Simulation summary

[rev-vdW-DF2 on r2SCAN+rVV10 geometries] isolated Na atom on substrate-free single-layer h-BN with a 21.8° misorientation tilt boundary of pentagons and heptagons having homonuclear B-B bonds (remark: the same calculation in r2SCAN+rVV10 missed its lab check): binding energy (at its deepest site, against the free atom, positive if bound) = 0.36 eV, energy relative to the free atom (at the transition state for passing through) = 5.64 eV, energy relative to an adatom on the pristine sheet (at its deepest site) = -0.21 eV, energy relative to an adatom on the pristine sheet (at the transition state for passing through) = 5.79 eV
[HSE06+rVV10 on r2SCAN+rVV10 geometries] lone Au atom on a free-standing 1H-MoS2 sheet, one layer thick, with Re substituting for one Mo (remark: the same calculation in r2SCAN+rVV10 missed its lab check): binding energy (at its deepest site, against the free atom, positive if bound) = 1.10 eV, energy relative to the free atom (at the transition state for passing through) = 3.62 eV, energy relative to an adatom on the pristine sheet (at its deepest site) = -0.30 eV, energy relative to an adatom on the pristine sheet (at the transition state for passing through) = 4.42 eV
[RPBE on rescaled r2SCAN geometries] copper (Cu) (Fm-3m), W_Cu + B_i defect complex, 108-atom host supercell (remark: not checked against measurements; the lone B has another site of nearly the same energy): binding energy (of the most stable configuration found, positive if they attract) = 0.670 eV
[HSE06+rVV10 on r2SCAN+rVV10 geometries] one Mn atom on defect-free freestanding single-layer 1H-MoSe2 (remark: the same calculation in r2SCAN+rVV10 missed its lab check): binding energy (at its deepest site, against the free atom, positive if bound) = 0.68 eV, energy relative to the free atom (at the transition state for passing through) = 0.85 eV
[HSE06+rVV10 on r2SCAN+rVV10 geometries] single silver atom on free-standing graphene with a C monovacancy under a 6% biaxial tensile strain (remark: the same calculation in r2SCAN+rVV10 missed its lab check): binding energy (at its deepest site, against the free atom, positive if bound) = 3.10 eV, energy relative to the free atom (at the transition state for passing through) = -1.95 eV, energy relative to an adatom on the pristine sheet (at its deepest site) = -2.88 eV, energy relative to an adatom on the pristine sheet (at the transition state for passing through) = -1.73 eV
[RPBE on r2SCAN+rVV10 geometries] one Au atom on free-standing pristine monolayer 1T-TiS2 (remark: the same calculation in r2SCAN+rVV10 missed its lab check): binding energy (at its deepest site, against the free atom, positive if bound) = 0.87 eV, energy relative to the free atom (at the transition state for passing through) = 1.25 eV
[r2SCAN+rVV10] one iridium atom on an unsupported, defect-free monolayer of 1T-SnS2 (remark: this method missed its lab check): binding energy (at its deepest site, against the free atom, positive if bound) = 5.67 eV, energy relative to the free atom (at the transition state for passing through) = -3.88 eV, energy relative to bulk Ir (at its deepest site) = 1.91 eV, energy relative to bulk Ir (at the transition state for passing through) = 3.71 eV
[RPBE on r2SCAN+rVV10 geometries] single K atom on freestanding 1T-HfSe2 monolayer with two Se vacancies at nearest sites on opposite faces (remark: the same calculation in r2SCAN+rVV10 missed its lab check; the empty opening is metastable): binding energy (at its deepest site, against the free atom, positive if bound) = 1.94 eV, energy relative to the free atom (at the transition state for passing through) = 0.43 eV, energy relative to an adatom on the pristine sheet (at its deepest site) = 0.24 eV, energy relative to an adatom on the pristine sheet (at the transition state for passing through) = 2.62 eV
[HSE06+rVV10 on r2SCAN+rVV10 geometries] lone Mn atom on a substrate-free h-BN monolayer with a four-atom hole left by taking out one B and its three nearest neighbours (remark: the same calculation in r2SCAN+rVV10 missed its lab check): binding energy (at its deepest site, against the free atom, positive if bound) = 0.79 eV, energy relative to an adatom on the pristine sheet (at its deepest site) = -0.61 eV
[HSE06+rVV10 on r2SCAN+rVV10 geometries] single Ir atom on freestanding monolayer 1H-MoSe2 with a V_Mo defect (remark: the same calculation in r2SCAN+rVV10 missed its lab check): binding energy (at its deepest site, against the free atom, positive if bound) = 10.73 eV, energy relative to the free atom (at the transition state for passing through) = -5.57 eV, energy relative to an adatom on the pristine sheet (at its deepest site) = -7.92 eV, energy relative to an adatom on the pristine sheet (at the transition state for passing through) = -2.77 eV
[r2SCAN+rVV10] one Pb atom on free-standing monolayer 1H-MoS2 with two S vacancies, one in each face and as close as they can be (remark: this method missed its lab check): binding energy (at its deepest site, against the free atom, positive if bound) = 3.05 eV, energy relative to the free atom (at the transition state for passing through) = 1.49 eV, energy relative to bulk Pb (at its deepest site) = 0.05 eV, energy relative to bulk Pb (at the transition state for passing through) = 4.60 eV, energy relative to an adatom on the pristine sheet (at its deepest site) = -1.94 eV, energy relative to an adatom on the pristine sheet (at the transition state for passing through) = 2.61 eV
[HSE06+rVV10 on r2SCAN+rVV10 geometries] one niobium atom on an unsupported, defect-free monolayer of 1T-SnS2 (remark: the same calculation in r2SCAN+rVV10 missed its lab check; may not be converged): binding energy (at its deepest site, against the free atom, positive if bound) = 7.42 eV, energy relative to the free atom (at the transition state for passing through) = -3.69 eV
[HSE06+rVV10 on r2SCAN+rVV10 geometries] Cu on free-standing graphene with a 21.8° tilt GB (5-7 defects) (remark: the same calculation in r2SCAN+rVV10 missed its lab check): binding energy (at its deepest site, against the free atom, positive if bound) = 0.54 eV, energy relative to the free atom (at the transition state for passing through) = 5.18 eV, energy relative to an adatom on the pristine sheet (at its deepest site) = -0.29 eV, energy relative to an adatom on the pristine sheet (at the transition state for passing through) = 5.43 eV
[DFT-r2SCAN] copper dialuminide (CuAl2) (I4/mcm), pair of carbon interstitials, theta-phase crystal structure, 96 atomic sites per supercell (remark: not checked against measurements): binding energy (of the most stable configuration found, positive if they attract) = 0.517 eV
[r2SCAN+rVV10] one Al atom on free-standing pristine monolayer h-BN, at 4% biaxial tension (remark: this method missed its lab check): binding energy (at its deepest site, against the free atom, positive if bound) = 0.40 eV, energy relative to the free atom (at the transition state for passing through) = 4.30 eV, energy relative to bulk Al (at its deepest site) = 3.34 eV, energy relative to bulk Al (at the transition state for passing through) = 8.04 eV
[r2SCAN+rVV10] one V atom on free-standing monolayer h-BN with a four-atom hole (one N and its three neighbours) whose 6 rim atoms are replaced by O (remark: this method missed its lab check): binding energy (at its deepest site, against the free atom, positive if bound) = 0.80 eV, energy relative to the free atom (at the transition state for passing through) = -0.64 eV, energy relative to bulk V (at its deepest site) = 4.12 eV, energy relative to bulk V (at the transition state for passing through) = 4.27 eV, energy relative to an adatom on the pristine sheet (at its deepest site) = -0.13 eV, energy relative to an adatom on the pristine sheet (at the transition state for passing through) = 0.02 eV
[DFT-r2SCAN] rhodium (Rh) (Fm-3m), substitutional Al-Al pair on Rh sites, cell with 108 lattice sites, actual separation 3.80 Å, nominal site separation 3.81 Å, 4 mutual host neighbours (remark: this method missed its lab check on indium's pairs in Cu and Ag): binding energy (positive if they attract) = -0.104 eV
[RPBE on rev-vdW-DF2 geometries] one Zr atom on defect-free freestanding single-layer 1H-TaS2 (remark: the same calculation in r2SCAN+rVV10 missed its lab check): binding energy (at its deepest site, against the free atom, positive if bound) = 6.55 eV, energy relative to the free atom (at the transition state for passing through) = -2.61 eV
[HSE06+rVV10 on r2SCAN+rVV10 geometries] one chromium atom on an unsupported, defect-free monolayer of 1T-TiS2 (remark: the same calculation in r2SCAN+rVV10 missed its lab check): binding energy (at its deepest site, against the free atom, positive if bound) = 2.73 eV, energy relative to the free atom (at the transition state for passing through) = -0.60 eV
[HSE06-D3(BJ) on r2SCAN+rVV10 geometries] single Se atom on free-standing nanoporous graphene (one hexagon of six C atoms removed, 6 pore-edge atoms substituted by N) (remark: barely checked against measurements): binding energy (at its deepest site, against the free atom, positive if bound) = 1.48 eV
[RPBE on r2SCAN+rVV10 geometries] one hafnium atom on an unsupported, defect-free monolayer of 1T-HfS2 (remark: the same calculation in r2SCAN+rVV10 missed its lab check; may not be converged): binding energy (at its deepest site, against the free atom, positive if bound) = 4.19 eV, energy relative to the free atom (at the transition state for passing through) = -1.81 eV
[PBEsol on rescaled r2SCAN geometries] aluminum (Al) (Fm-3m), Si_Al + N_i defect complex, cell with 108 lattice sites, defect–defect distance 3.34 Å, 2 bridging host atoms, N 4-fold coordinated to Al (remark: not checked against measurements; takes r2SCAN's k-mesh correction, which is too large for this functional): binding energy (positive if they attract) = 0.041 eV
[RPBE on r2SCAN+rVV10 geometries] single W atom on unsupported 1H-phase MoS2 monolayer with a Mo vacancy and three of the S atoms bonded to it also missing, cut from the upper face (remark: the same calculation in r2SCAN+rVV10 missed its lab check): binding energy (at its deepest site, against the free atom, positive if bound) = 8.49 eV, energy relative to the free atom (at the transition state for passing through) = -8.12 eV, energy relative to an adatom on the pristine sheet (at its deepest site) = -7.19 eV, energy relative to an adatom on the pristine sheet (at the transition state for passing through) = -6.82 eV
[HSE06+rVV10 on r2SCAN+rVV10 geometries] lone Ga adatom on suspended monolayer graphene with a Stone-Wales defect (remark: the same calculation in r2SCAN+rVV10 missed its lab check): binding energy (at its deepest site, against the free atom, positive if bound) = 1.65 eV, energy relative to the free atom (at the transition state for passing through) = 3.83 eV, energy relative to an adatom on the pristine sheet (at its deepest site) = -0.66 eV, energy relative to an adatom on the pristine sheet (at the transition state for passing through) = 4.82 eV